Computed values

Crystal & Space group & Case & Method & Remark & Result \\
\hline
Σ41 (540)[001] symmetric tilt grain boundary in fcc Au & - & - & r2SCAN meta-GGA & not checked against measurements; may depend on the cell's size & work of separation per unit area 1.90 J/m² \\
isolated Mg adatom on clean Ta-terminated θ-TaN(0001) & - & - & rev-vdW-DF2 & the same calculation in r2SCAN+rVV10 missed its lab check on barriers & adatom migration barrier for hopping in the most favorable direction 0.135 eV \\
amorphous indium zinc oxide with an atomic In:Zn ratio of 1:1 & - & O atom (of those within 4 Å) whose 1s level changes most at an O vacancy holding one H (charge +1) & HSE06 on r2SCAN geometries & such values missed their lab check; a learned potential made the glass; some sites include a lasting rearrangement of the glass & site-averaged magnitude of C_Q for ¹⁷O (12 sites) 3.41 MHz; minimum magnitude of the ¹⁷O quadrupolar coupling constant C_Q over 12 sites 1.73 MHz; greatest magnitude of C_Q = e²qQ/h for ¹⁷O among 12 sites 5.63 MHz; site-to-site variation in the absolute ¹⁷O quadrupole coupling constant C_Q (1σ, 12 sites) 1.14 MHz; mean magnitude of the ¹⁷O quadrupolar coupling constant C_Q over the 4 sites coordinated by 2 In and 2 Zn 3.16 MHz; mean magnitude of the ¹⁷O quadrupolar coupling constant C_Q over the 4 sites coordinated by 3 In and 1 Zn 2.99 MHz \\
orthorhombic IrSi (iridium monosilicide) & Pnma & freestanding (100) thin film (t = 0.55 nm), slab of 6 atomic planes cleaved to leave Si 1.00 Å above the underlying Ir plane on each face, conduction along [010] at 300 K & PBEsol on rescaled r2SCAN geometries & not checked against measurements & ballistic conductance normalised to width 3.52 G₀/nm; Sharvin conductance per unit area 0.493 ×10¹⁵ S/m²; ballistic conductance per unit area relative to bulk 0.711; conductivity ratio σ/σ$_{bulk}$ assuming equal, constant relaxation times 0.410 \\
amorphous mixed oxide of indium, gallium and zinc in the atomic proportions 1:1:4 & - & In atom (bonded to 4 O; 3.43 Å from the defect) at an O vacancy (charge 0; the missing O was bonded to 4 Zn; nearest metals Zn at 1.7 Å, Zn at 1.8 Å, Zn at 2.0 Å, Zn at 2.1 Å and Zn at 2.8 Å) & HSE06 on r2SCAN geometries & such values missed their lab check, which had only other elements; a learned potential made the glass & C_Q(¹¹⁵In) -183 MHz \\
cubic W (wolfram) & Pm$\bar{3}$n & vacancy-assisted cobalt migration, replacing tungsten, with a tungsten-site vacancy as its partner & PBEsol on r2SCAN geometries & not checked against measurements & activation energy for migration in the [001] direction 2.86 eV; upper limit on the migration energy for diffusion in all three dimensions 2.93 eV; E$_{saddle}$,max (solute hops) − E$_{min}$ (solute–vacancy pair) 2.50 eV; binding energy of the solute–vacancy pair (positive values mean binding) 0.07 eV \\
H:Si$_{0.5}$Ge$_{0.5}$(100)-2×1 with both atoms of every dimer singly H-terminated & - & band of the bend of SiH bonded to two Ge and Si (mixed with the bend of SiH bonded to three Ge; 5 modes per cell), 1.2 nm² surface cell & DFT (PBEsol) & not checked against measurements; one random arrangement of the alloy & infrared intensity I$_⊥$ (per cell, field perpendicular to the surface plane) 0.4 km/mol \\
zinc blende Ga0.75Sc0.25N with Gd on 4.17% of the cation sites & - & stress-free, one quasi-random Ga34Sc12Gd2N48 cell & DFT (PBEsol) & not checked against measurements & unit-cell parameter a 4.618 Å \\
Ge dangling bond (backed by two Ge and one O) with B in place of the Ge near the interface of Al2O3 on Ge(001) & - & at a depth of 0.8 Å in Ge, measured from interface 1 between its upper (001) face and Al$_2$O$_3$ & HSE06 hybrid DFT & one site in one model; the defect moves or rebonds away from this site; this method missed its lab check & Fermi contact coupling of 73Ge at the atom carrying the most spin, charge state -1 -246.3 MHz \\
glassy Ga$_2$O$_3$ & - & O atom (bonded to 4 Ga; 2.79 Å from the defect) at an O vacancy holding two H (charge 0; as two H on metals; the missing O was bonded to 3 Ga; nearest metals Ga at 1.6 Å, Ga at 1.8 Å, Ga at 2.7 Å, Ga at 2.8 Å and Ga at 3.4 Å) & HSE06 on r2SCAN geometries & such values missed their lab check; a learned potential made the glass & ¹⁷O quadrupole coupling constant (C_Q) 2.49 MHz \\
gas-phase dissociation Si(SiMe3)Cl2⁻ → SiCl2 + SiMe3⁻ & - & - & ωB97M-V//ωB97X-D3(BJ) & not checked against measurements & D(0 K) 3.01 eV \\
the sublimation Y2(C2H12B2N)6(s) → Y2(C2H12B2N)6(g) (C2H12B2N has SMILES [BH3-][N+]([BH3-])(C)C) & - & molecular crystal, space group Pna21, 4 formula units per primitive cell & PBE0-D4//rev-vdW-DF2 & the same calculation in rev-vdW-DF2 missed its lab check on differences between like compounds & electronic sublimation energy (no vibrational corrections) 169.2 kJ/mol; ΔH$_{subl}$ at 298 K (est., static energy less 2RT) 164.2 kJ/mol; D4 dispersion contribution to the static sublimation energy 174.0 kJ/mol \\
(0001) surface of graphite & - & one impact of a neutral 14 eV Ar atom, 60° off-normal incidence, aimed along a line 1.79 Å from one top-layer C atom and 1.37 Å from another, substrate temperature 0 K, depths relative to the highest substrate atom, negative above it & r2SCAN molecular dynamics & one trajectory, not a mean & potential energy change ΔV at 51.3 fs along the trajectory 2.64 eV; potential energy change ΔV at 70.5 fs along the trajectory 2.64 eV; potential energy change ΔV at 89.7 fs along the trajectory 2.58 eV; potential energy change ΔV at 118.4 fs along the trajectory 2.53 eV; potential energy change ΔV at 137.6 fs along the trajectory 2.11 eV; potential energy change ΔV at 179 fs along the trajectory 1.25 eV \\
low-density amorphous InGaZnO$_4$ (5.53 g/cm³) & - & Zn atom (bonded to 4 O; 3.51 Å from the defect) at an O vacancy (charge 0; the missing O was bonded to 2 In and 1 Zn; nearest metals In at 1.6 Å, In at 1.9 Å, Zn at 3.4 Å, Zn at 3.4 Å and Zn at 3.5 Å) & r2SCAN meta-GGA & such values missed their lab check; a learned potential made the glass & ⁶⁷Zn quadrupolar coupling constant C_Q -12.2 MHz; η (EFG) 0.20 \\
dissociation of adsorbed CH$_4$ into adsorbed CH$_3$ and H on Pt(111) & - & - & harmonic transition-state theory on r2SCAN+rVV10//rev-vdW-DF2 & the same calculation in rev-vdW-DF2 missed its lab check on barriers & base-10 logarithm of the forward reaction rate constant in s⁻¹ at 200 °C 6.4; base-10 logarithm of the forward reaction rate constant in s⁻¹ at 300 °C 7.2; base-10 logarithm of the forward reaction rate constant in s⁻¹ at 400 °C 7.8; log10 of the backward rate constant in site⁻¹ s⁻¹ at 300 °C and unit coverages 5.6; log10 of the reaction probability per gas-surface collision at 300 °C -3.8 \\
hydrolysis of the Si–N bond in the silicon nitride cluster model Si(OH)$_3$-NH$_2$ by water in aqueous solution & - & pure water, 2 explicit water molecules added, via the associative pathway & B3LYP-D4/C-PCM & this method missed its lab check; ωB97M-V's Si-N barriers are far below those from measured etch rates & Gibbs free energy rise ΔG (25 °C, between the two barrier-defining points of ωB97M-V) 61.1 kJ/mol \\
3C-SiC & F-43m & interstitial N & HSE06 hybrid DFT & a lower state may be missing; this method missed its lab check on levels & zero-phonon line for hole capture in charge state 0 1.12 eV; Franck–Condon relaxation energy on hole trapping by the 0 charge state 0.44 eV; mean energy of the phonons coupled to hole capture by a centre of charge 0 116 meV; lower bound on the Huang–Rhys factor S for hole capture in charge state 0 3.8; classical barrier for nonradiative hole capture in charge state 0 0.26 eV; luminescence band maximum for radiative capture of a hole by the defect with charge 0 0.68 eV \\
bare Mo(110) & - & F atom (in F5W; bonded to W) of the adsorbed product of the step WF6 → WF5* + F*, coverage 0.89 per nm² & r2SCAN+rVV10 & the product may have lower forms & F–W bond length 1.91 Å; height along the surface normal, measured from the adsorbate-free slab's topmost heavy atom 4.0 Å \\
gaseous TiCl3(acac) & - & name: (acetylacetonato)trichlorotitanium & binary-encounter-Bethe (BEB) theory on Hartree-Fock orbitals with an ωB97M-V threshold & not checked against measurements; Hartree-Fock's electronic state may differ from DFT's & electron-impact TICS at 70 eV 24.7 Å²; electron-impact TICS at 100 eV 24.4 Å²; electron-impact TICS at 200 eV 19.8 Å²; electron-impact TICS at 500 eV 11.8 Å²; electron-impact TICS at 1000 eV 7.18 Å² \\
hydroxylated monoclinic HfO2(-111), with 2.3 terminal OH and 2.3 bridging OH per nm² & - & band of the O-H stretch of hydrogen-bonded OH bonded to two Hf (one mode per cell) at the reacting site after the step O-H* + HfCl4 → O-HfCl3* + HCl, 1.3 nm² cell & r2SCAN+rVV10 & such values missed their lab check in r2SCAN+rVV10; the product may have lower forms; rough for a hydrogen-bonded group & band position with Morse anharmonic correction 2747 1/cm \\
Ni(CH2CCH2)Cp adsorbed on Ni-terminated δ-Ni2Si(100) (axes b < a < c) & - & - & rev-vdW-DF2 & - & net Bader charge of the adsorbate -0.82 e; adsorption-induced work function shift Δφ for a surface area of 1.05 nm² per adsorbate -0.78 eV; ω$_{max}$ of the adsorbate (harmonic) 3090 1/cm \\
a-SiO$_2$ (4.1 OH/nm²) & - & reaction [CH3O3S]* + Mo(CO)6 → [CH3O3S]Mo(CO)5* + CO at a full inhibitor layer of methanesulfonic acid (bound by MeSO3H + OH* → CH3SO3* + H2O; 3.4 per nm²), 1.45 nm² supercell, gas pressure 10 Pa & transition-state theory on ωB97M-V//r2SCAN+rVV10 & not checked against measurements; one patch of a glass that a learned potential made; the slab has a lower form; with estimated vibrations & log10 of the site-normalized net reaction rate in s⁻¹ at 150 °C, with competing channels neglected -9.6; log10 of the site-normalized net reaction rate in s⁻¹ at 250 °C, with competing channels neglected -7.7; log10 of the site-normalized net reaction rate in s⁻¹ at 350 °C, with competing channels neglected -6.4 \\
bare (100) face of TiN & - & reaction BuNH2 → C4H10N* + H* (by N-H scission, with the H going to the surface's N; BuNH2 = butylamine), 1.16 nm² supercell, gas pressure 10 Pa & transition-state theory on rev-vdW-DF2//r2SCAN+rVV10 & this method missed its lab check on sticking probabilities & log10[k(250 °C)/s⁻¹] for the adsorbed precursor state reacting 4.1 \\
ZrN & Fm-3m & Al on Zr's site, rich limits set by the pure elements or spontaneous vacancies, ignoring other compounds & r2SCAN meta-GGA & not checked against measurements & solution energy of Al under Zr-rich conditions, relative to bulk Al 2.04 eV; solution energy of Al under N-rich conditions, relative to bulk Al -0.18 eV \\
Ni(CH$_2$CHCH$_2$)(ad) + H(ad) → Ni(ad) + CH$_3$CHCH$_2$(ad) on Ni/Si-terminated NiSi(111) & - & - & optB88-vdW//rev-vdW-DF2 & the same calculation in rev-vdW-DF2 missed its lab check; the saddle is only one stage's, and another may be higher; DFT didn't follow the whole path & reaction barrier referenced to the separately adsorbed reactants 1.33 eV \\
gas-phase dissociation AlH(nPr)⁻ → AlH⁻ + nPr & - & - & ωB97M-V//ωB97X-D3(BJ) & not checked against measurements & D(0 K) 2.62 eV \\
hexagonal Ru (elemental ruthenium) & P6$_3$/mmc & Sn_Ru at the unstable stacking fault along the 1/3[$\bar{1}$2$\bar{1}$0] slip path on (10$\bar{1}$0) & PBEsol on r2SCAN geometries & not checked against measurements & segregation energy at the site closest to the fault plane (negative = bound) -0.754 eV; segregation energy at the lowest-energy site near the fault (negative = bound) -0.755 eV \\
bare copper(111) & - & dichlorobis(cyclopentadienyl)hafnium adsorbed on a full inhibitor layer of butanethiol (bound by BuSH → C4H9S* + ½ H2; 6.1 per nm²), 1.48 nm² supercell, gas pressure 10 Pa & transition-state theory on r2SCAN+rVV10 & not checked against measurements; with estimated vibrations & log10 of the equilibrium fractional coverage by the intact molecule at 250 °C, ignoring reactions -10.3 \\
wurtzite AlN with Sc on 27.1% of the cation sites & - & (0001) film at 0% biaxial strain, one quasi-random Al35Sc13N48 cell, single domain & r2SCAN+rVV10 & not checked against measurements & piezoelectric modulus d$_{33}$,f of a laterally clamped film along the surface normal 9.29 pm/V \\
the gas-phase reaction AlF2 → AlF + F & - & - & ωB97M(2)//PBE0-D3(BJ) & not checked against measurements & bond dissociation enthalpy, ΔH_298 429.6 kJ/mol \\
tetragonal Pt$_2$Si (diplatinum silicide) & I4/mmm & platinum-on-silicon antisite defect (Pt$_\text{Si}$) & PBEsol + dilute-defect thermodynamics & not checked against measurements & low-temperature effective formation energy at exact stoichiometry 2.83 eV \\
hydroxylated bixbyite Y2O3(111), with 3.1 bridging OH per nm², after adsorbing 3.1 HF per nm² & - & 1.94 nm² cell & r2SCAN+rVV10 & a rebuilt layer, which a real surface needn't reach & average net charge from Bader analysis per added F atom coordinated by 4 Y and located over 0.6 Å lower than at least one of them -0.84 e; mean F–Y bond distance for added F coordinated to 4 Y and lying more than 0.6 Å below at least one of them 2.359 Å \\